Calculated properties

According to r2SCAN+rVV10, the band of the rock of CH3 bonded to Ge (2 modes per cell) at the reacting site after the step SiH3CH3(g) → SiH3* + CH3* (at neighbouring atoms of two dimers in one row (bare Ge and bare Ge)) on otherwise H-terminated Si(001)-2×1 (simulation cell of 2.4 nm²) (remark: not checked against measurements; this method's intensities are noisy on Si and Ge, and weak ones by twofold or more; the product may have lower forms) has an infrared band strength per cell for out-of-plane polarisation of 0.0 km/mol.

At the DFT (r2SCAN) level, interstitial O paired with F sitting off-centre in the Mo vacancy in cubic Mo (#229) (108-atom host supercell, solutes separated by 2.43 Å, no host atom adjacent to both, 5 molybdenum atoms around F and 5 around O) shows an excess relaxation volume of the pair over the two separated defects combined of -5.9 Å3, a maximum displacement d_max of the host atoms of 0.18 Å, a Bader charge on F of -0.78 e, a shortest fluorine-molybdenum distance of 2.14 Å, a F off-site displacement of 1.12 Å and a Bader charge on O of -1.18 e.

At the HISS level, V_O with added N near the a-Al2O3/a-InGaZnO4 interface (1.5 Å from interface 1 on the amorphous InGaZnO4 side) (remark: one site in one model; the carrier is trapped on other atoms nearby; not checked against measurements) shows an energy required to remove the N atom to a free neutral atom at fixed defect charge +1 of 3.75 eV and an energy required to remove the N atom to a free neutral atom at fixed defect charge 0 of 4.06 eV.

At the hybrid DFT (HSE06) level, the As-vacancy pair (As_Si–V_Si) in alpha-quartz SiO2 (#154) (charge 0, spin 1/2, about C1 symmetry, nucleus: As with 4 O at 1.60 to 1.73 Å, part of the defect, 3.85 Å from the atom with the most spin) (remark: the isotropic part lacks core polarization; in a test radical the isotropic part was over 25% off the all-electron value) shows a ⁷⁵As A-tensor principal value closest to zero of -0.03 MHz, a ⁷⁵As hyperfine principal component A_2 (ordered by magnitude) of -0.69 MHz and a ⁷⁵As principal hyperfine coupling constant of largest magnitude of -0.78 MHz.

At the RPBE-D3//r2SCAN+rVV10 level, AlMe3 adsorbed on fluorinated rutile TiO2(110), with 5.2 terminal F and 5.2 bridging F per nm² (coverage 0.87 per nm², intact) (remark: not checked against measurements; the gap nearly closes, so it's sensitive to the cell and method; depends on the slab's thickness; counts from the monomer, though the vapour can be largely dimers; the surface is metastable, as it has a lower form; at best metastable, as a reacted form is lower in r2SCAN+rVV10) shows an energy of adsorption, negative when adsorption is favorable of -0.44 eV.

At the rev-vdW-DF2 level, interstitial H in the subsurface of Si-terminated tetragonal MoSi2(112) (8 H* per cell, areal density 9.7 nm⁻², weakest-binding one moved to its minimum-energy site 2.15–4.3 Å under the surface, other H* staying adsorbed) shows a perpendicular height of hydrogen measured from the outermost atoms of the clean surface of -3.52 Å, a H–Si NN distance of 1.78 Å, a H–Mo NN distance of 1.84 Å, a shortest distance from this hydrogen atom to another hydrogen atom of the layer of 4.64 Å and a Bader charge on H of -0.54 e.

At the DFT (r2SCAN) level, a vacancy of Mg next to interstitial H in MgO (Fm-3m) (charge -1, C4v symmetry, local vibrational mode: the 2nd highest of 2, a bend or wag of H across its bond to O, 2-fold degenerate) shows a fraction of the mode's kinetic energy localized on the defect's H atom of 0.85 and a squared amplitude of the normalised mass-weighted eigenvector on one O atom at a distance of 0.98 Å from the defect H of 0.03.

According to LAK on r2SCAN geometries, an In atom (bonded to 5 O at 2.07 to 2.25 Å) in amorphous InGaZnO4 of low density (4.75 g/cm³) (defect-free, quenched sample 7) (remark: such values missed their lab check, which had only other elements; a learned potential made the glass) has an indium-115 quadrupolar coupling C_Q of -264 MHz.